Calculated properties

Task: estimate the r²SCAN result for Rb2PbF2Cl2 (I4/mmm) (cell parameters taken from Cs2PbF2Cl2) (remark: without LO-TO splitting).
Answer: highest optical phonon frequency at Γ 184 cm^-1

Task: estimate the HSE12 result for MoSi2-type Cr2Al (remark: without LO-TO splitting).
Answer: highest optical phonon frequency at Γ 452 cm^-1

Q: What does r²SCAN give for RbLaIn2Br6 (R3) (remark: without LO-TO splitting)?
A: The highest optical phonon frequency at Γ is 152 cm^-1.

Task: estimate the PBEsol result for MgNbOsGa (F-43m) (remark: without LO-TO splitting).
Answer: highest optical phonon frequency at Γ 333 cm^-1